We ran DFT (r2SCAN) on BiI8O8Pr7 [P4mm, tetragonal] and found that its compression modulus is 24 GPa.
We ran hybrid DFT (HSE06) on calcium chloride [Pa-3, cubic] and found that its calculated E_g is 6.89 eV. Experimentally, CaCl2 (Pnnm) has a band gap of 10.5 eV (single crystal, XPS and quantum yield).